DFT results

compound  space group  functional  formation energy [eV per atom]
tetragonal sodium silver fluoride NaAg2F4  I4_1/amd, no. 141  r2SCAN meta-GGA  -1.70
cubic Sn2Ca6NCl  Fm-3m, no. 225  r2SCAN+rVV10  -1.22